DFT results

| formula | symmetry | case | theory | remark | defect formation enthalpy ΔH_f [eV] |
|---|---|---|---|---|---|
| Al2Co3Ti | #65 | neutral vacancy on the Al sublattice (site 2 of 3), 36-atom cell, μ_i = μ_i(pure element) | DFT-PBEsol | - | 2.99 |
| Ta4InC2P | P-6m2 | neutral P-on-C antisite, 32-atom cell, from the pure elements | PET-MAD-S 1.6 (machine-learned potential) | - | 1.33 |
| RhSrKH6 | #216 | neutral vacancy on the Rh sublattice, 36-atom cell, μ_i = μ_i(pure element) | DFT-r2SCAN | - | 4.90 |
| Zr3Ti3V4Si6 | Amm2 | neutral V interstitial, 32-atom cell, from the pure elements | rev-vdW-DF2 | doubtful: it includes the strain energy of another functional's geometry | 2.11 |
| SnSi7C2 | #8 | neutral vacancy on the Si sublattice (site 4 of 7), 30-atom cell, μ_i = μ_i(pure element) | optB88-vdW | doubtful: it includes the strain energy of another functional's geometry | 3.36 |
| CuBa2HgO4 | #123 | neutral Hg-on-Ba antisite, 32-atom cell, μ_i = μ_i(pure element) | DFT-PBEsol | - | 6.25 |
| CuPdSc | #63 | neutral vacancy on the Pd sublattice, 36-atom cell, μ_i = μ_i(pure element) | DFT-PBEsol | - | 2.25 |
| MoCu6O8 | #200 | neutral interstitial He, 30-atom cell, μ_i = μ_i(pure element) | DFT-r2SCAN | - | 0.20 |
| CaAu6Ge2 | P4/mmm | neutral Ca interstitial, 36-atom cell, from the pure elements | DFT-HSE06 | doubtful: it includes the strain energy of another functional's geometry | 0.41 |
| AuPt | #194 | neutral Au-on-Pt antisite, Pt-rich case, periodic cell with 48 atoms | DFT-r2SCAN | - | -0.09 |
| Sn3Au | #5 | neutral vacancy on the Au sublattice (site 3 of 3), Sn-rich case, periodic cell with 32 atoms | GAM | doubtful: it includes the strain energy of another functional's geometry | 0.22 |
| Ag3Na2KP2 | #166 | neutral interstitial Na, 32-atom cell, μ_i = μ_i(pure element) | DFT-PBEsol | - | 0.99 |
| InGaAsSb | Pmm2 | neutral As-on-Ga antisite (site 1 of 3), 24-atom cell, from the pure elements | DFT (LDA) | doubtful: it includes the strain energy of another functional's geometry | 1.43 |
| Hg3Cd3SeTe5 | #25 | neutral vacancy on the Hg sublattice (site 3 of 3), 24-atom cell, μ_i = μ_i(pure element) | SOGGA11 | doubtful: it includes the strain energy of another functional's geometry | 2.29 |
| YPt3Ga4 | P4/mmm | neutral Y vacancy, 32-atom cell, from the pure elements | DFT-PBEsol | - | 4.43 |
| RuWO5 | Pmma | neutral O vacancy (next to 2 Ru), 28-atom cell, from the pure elements | DFT-r2SCAN | - | 3.66 |
| LaPt6Ga4 | P-6m2 | neutral La-on-Ga antisite (9-fold site), 33-atom cell, from the pure elements | DFT-r2SCAN | doubtful: the cell, or its vacuum, may be too small for this result | 1.30 |
| Zr4PtCu | P4/mmm | neutral Cu vacancy, 24-atom cell, from the pure elements | DFT-HSE06 | doubtful: it includes the strain energy of another functional's geometry | 1.26 |
| Pt5S4Se6 | #164 | neutral interstitial S, 45-atom cell, μ_i = μ_i(pure element) | r2SCAN+D3(BJ) | - | 1.29 |
| SrCsN9 | #15 | neutral vacancy on the N sublattice (site 3 of 5), 44-atom cell, μ_i = μ_i(pure element) | DFT-r2SCAN | - | 0.45 |
| W3VS4Se4 | P3m1 | neutral S vacancy (site 2 of 4), 36-atom cell, from the pure elements | r2SCAN+D3(BJ) | - | 1.92 |
| Ga6InP2As5 | #44 | neutral interstitial Cu, 28-atom cell, μ_i = μ_i(pure element) | r2SCAN+D4 | - | 2.26 |
| LaZrNi2Ge2 | P-3m1 | neutral Ni vacancy, 24-atom cell, from the pure elements | PET-OMat-S (machine-learned potential) | - | 1.10 |
| Pb2YSbO6 | #12 | neutral Y-on-Sb antisite, 40-atom cell, μ_i = μ_i(pure element) | r2SCAN+rVV10 | - | -1.17 |